| compound | space group | system | method | remark | result |
|---|---|---|---|---|---|
| amorphous In-Ga mixed oxide with a molar In-to-Ga ratio of 1:1 | - | O atom (bonded to 2 In and 1 Ga; 2.96 Å from the defect) at an O vacancy with one H 3.7 Å away (charge -1; as H on metal; the missing O was bonded to 1 In and 2 Ga; the metals nearest to the vacant site are In at 1.5 Å, In at 2.0 Å, In at 2.4 Å, In at 3.3 Å and Ga at 3.3 Å) | DFT-r2SCAN | such values missed their lab check; a learned potential made the glass; it may ionize in a larger cell; metals trap two of the electrons, and in HSE06 such forms are almost never as stable as charge +1 | electric quadrupole coupling constant C_Q of the O-17 nucleus 5.39 MHz; asymmetry η_Q of the quadrupole coupling tensor 0.35 |
| P42/nmc tetragonal HfO2, Nd on 6.25% of cation sites, compensating O vacancies on 1.56% of O sites | - | epitaxial constraint: polar phase (001), biaxial strain 0%, orientation of lowest energy for this phase, 1 SQS, Hf30Nd2O63 | r2SCAN+rVV10 | the tetragonal cell is distorted, and is tetragonal only on average | effective coordination number of neodymium 7.7; mean bond length around Nd 2.411 angstrom; effective coordination number of hafnium 6.6; mean bond length around Hf 2.136 angstrom; effective coordination number of oxygen 3.4; mean bond length around O 2.146 angstrom |
| one Ag atom replacing one Sc atom 4.8 Å under the Sc-terminated (010) face of ScSi | - | setting with b > a > c | BEEF-vdW on rescaled rev-vdW-DF2 geometries | the same calculation in rev-vdW-DF2 missed its lab check on pure metals | substitution energy of Ag for Sc relative to bulk Ag and bulk Sc 2.53 eV |
| α-Al2O3 | R-3c | defect pair of an aluminum vacancy defect and a hafnium substitutional on aluminum, charge -3, spin 1/2, about C1 symmetry, nucleus: Al with 6 O at 1.81 to 2.00 Å, 3.42 Å from the atom with the most spin | DD-PBE0 on HSE06 geometries | - | ∫(ρ↑ − ρ↓) dV over the atom's Voronoi cell 0.004 electrons |
| GaP | F-43m | Si on P's site at the Ga core of the Lomer edge dislocation, Burgers vector 1/2⟨110⟩, line along ⟨110⟩, glide plane (001), core structure: 5/7 ring, one defect per 15.4 Å of line | HSE06 on r2SCAN geometries | the same calculation in r2SCAN missed its lab check in Si; includes the potential of a charged line, which depends on the cell; the crystal between the cell's cores is strongly sheared | defect–dislocation binding energy for q = -1, positive for attraction 0.55 eV |
| TaN(100) slab (cubic polymorph), initially bare, with H surface coverage of 7.8 atoms per square nanometre | - | removal of one surface atom as TaH(g), A = 0.77 nm² per surface cell | r2SCAN+rVV10 | not checked against measurements; a rebuilt layer, which a real surface needn't reach; an upper bound; r2SCAN+rVV10's magnetism here may be an artefact; the starting surface has a lower form | removal energy at the easiest site found, with any ligands taken from the surface 8.71 eV |
| surface reaction Mo(CH2CHCH2)4_ads → Mo(CH2CHCH2)3_ads + CH2CHCH2_ads on Mo(110) with an O precoverage of 11.4 × 10¹⁴ atoms/cm² | - | lateral cell area: 1.75 nm² | optB88-vdW//rev-vdW-DF2 | the same calculation in rev-vdW-DF2 missed its lab check on clean surfaces' barriers; the layer has a lower arrangement that the search missed; it binds differently on the clean surface | transition-state destabilization relative to the clean surface, both energies referenced to the gas (positive = less stable) 2.26 eV |
| free-standing (001) slab of monoclinic (P21/c) ZrO2 with 6 cation layers | - | 2 × 1 lateral supercell, no passivation, La_Zr ×1 and F_O ×1 per 54 Å² cell, dopants in the outermost cation plane | LDA on r2SCAN+rVV10 geometries | not checked against measurements | energy of solution of La from hexagonal La2O3 and HF, releasing monoclinic ZrO2 and H2O -2.492 eV per La; change in vacuum-level discontinuity on dopant incorporation (surface near the dopants minus remote surface) -1.37 eV |
| ordered Mg0.5Zn0.5Se | P-4m2 | rhenium substitutional on magnesium, ordered alloy, chemical potentials vs. elemental references: 0 eV (Re), 0 eV (Mg) | r2SCAN+rVV10 with HSE06 band edges | an unsure finite-size correction; not checked against measurements | ΔE_f(q = +3) with the Fermi energy at the VBM 2.98 eV |
| amorphous Ga-Zn mixed oxide with a molar Ga-to-Zn ratio of 2:1 | - | O atom (neighbours Ga at 1.90 Å (which has 4 O), Ga at 1.91 Å (4 O), Zn at 1.97 Å (4 O), Zn at 2.14 Å (5 O)), pristine, quenched model 6 | r2SCAN ΔSCF | not checked against measurements; a learned potential made the glass | oxygen 1s core-level binding energy minus its mean value in the film without defects 0.74 eV |
| CaF2(111) surface | - | ligand transfer F* + Sn(acac)2 → acac* + SnF(acac), which hands acac to a top Ca atom (originally bonded to 7 F), A = 1.52 nm² per surface cell | transition-state theory on r2SCAN+rVV10 | this method missed its lab check on barriers; a higher saddle may lie on the way; a lower path may exist; the products lie above the transition state | common logarithm of the elementary-step rate constant in s⁻¹ at 150 °C, referenced to the adsorbed state 2.9; common logarithm of the elementary-step rate constant in s⁻¹ at 250 °C, referenced to the adsorbed state 4.7; common logarithm of the elementary-step rate constant in s⁻¹ at 350 °C, referenced to the adsorbed state 5.9 |
| Ta | Im-3m | chromium diffusing interstitially | PBEsol on r2SCAN geometries | not checked against measurements; activation energies built on it missed their lab check | 3D migration barrier 0.26 eV |
| Fe_5/TiO2(110) (rutile, clean surface) | - | unreacted adsorbed state | rev-vdW-DF2 | the same calculation in r2SCAN+rVV10 missed its lab check; depends on the slab's thickness | ΔE(upright or heaped − flat-lying) -0.46 eV |
| in-plane O diffusion in the Σ5 (210)/[001] symmetric tilt GB of BCC Nb | - | - | RPBE | the same calculation in r2SCAN missed its lab check | activation enthalpy of diffusion in the [001] direction, including any defect formation enthalpy 0.95 eV; activation enthalpy of diffusion in the [1-20] direction, including any defect formation enthalpy 1.41 eV; minimum activation energy over directions, referenced to bulk diffusion 0.02 eV; effective boundary activation energy with segregation, Q_gb + E_seg, minus the bulk activation energy (lowest-Q direction) -0.35 eV |
| otherwise H-covered Ge(001)-2×1 | - | reaction SiHCl3(g) → SiHCl2* + Cl* (dissociative adsorption; SiHCl2 goes to the Ge atom and Cl to the Sn atom) at neighbouring atoms of two dimers in one row (bare Ge and bare Sn), 2.56 nm² cell | RPBE//r2SCAN+rVV10 | not checked against measurements | adsorption energy before reaction (negative if bound) 0.38 eV; product energy referenced to the separated reactants -0.60 eV |
| baddeleyite-type HfO2 | - | defect pair of a hydrogen interstitial defect and an oxygen vacancy defect, O sublattice position coordinated by 4 Hf atoms, mean separation 2.20 Å, total spin magnetization 0 μB (charge state -1), 1 μB (charge state -2) | HISS | such barriers missed their lab check, and real ones can be far lower | ΔE_b for electron capture, q = -1 (classical, from potential energy curves along the configuration coordinate) 0.05 eV; Marcus barrier for conduction-band electron capture by the -1 charge state 0.05 eV |